First-principles data

* bare (110)-oriented molybdenum surface, C atom (bonded to H, 2 C and Hf; one of 10 alike) of intact adsorbed HfCp2Cl2, 0.89 nm⁻² coverage: RPBE ΔSCF on r²SCAN+rVV10 geometries (remark: its lab check passed, but had no case like this; at best metastable, as a reacted form is lower; a charge-transfer final state, so the main line may lie higher) binding energy Eb of the carbon 1s level with respect to the Fermi energy after calibration to one experimental line 285.09 eV